{"compound": "(OH + H)/Si(100)-(2×1) with one pair on every dimer and all pairs oriented alike along the row", "system": "band of the symmetric Si-O stretch of O bonded to two Si (mixed with the symmetric Si-C stretch of CH3 bonded to Si; motion of the slab's own bonds; one mode per cell) at the reacting site after the step O-H* + SiMe3(NMe2) → O-SiMe3* + HNMe2, cell covering 1.2 square nanometres", "method": "DFT-PBEsol", "remark": "the product may have lower forms", "average length of the stretching bonds [Å]": 1.662}
{"compound": "α-Al2O3(0001) (hydroxylated, bridging OH: 15.3 nm⁻²)", "system": "band of the O-H stretch of weakly hydrogen-bonded OH bonded to two Al and Hf (2 modes per cell) at the reacting site after the step O-H* + O-HfCl3* → (O)2HfCl2* + HCl (earlier: HfCl4 binds at O-H and loses Cl as HCl), cell covering 1.4 square nanometres", "method": "DFT-PBEsol", "remark": "the product may have lower forms", "average length of the stretching bonds [Å]": 0.983}